First-principles data

MS-B86bl run on TiMo5Ge2 (#115) finished: volume = 15 Å³/atom